According to GGA-PBEsol, La₂NiBi₆ (space group P4̄m2, no. 115) has a modulus of elasticity in shear of 22 GPa and an elastic modulus (E) of 60 GPa.
At the GGA-PBEsol level, TiWSi₄ (space group P4/mmm, no. 123) shows a modulus of elasticity in shear of 143 GPa and an elastic modulus (E) of 342 GPa.
At the r²SCAN level, PrAuAl (space group Pnma, no. 62) shows a modulus of elasticity in shear of 35 GPa and an elastic modulus (E) of 92 GPa.
According to r²SCAN, Dy₂MgGe₂ (space group P4/mbm, no. 127) has a modulus of elasticity in shear of 62 GPa and an elastic modulus (E) of 148 GPa.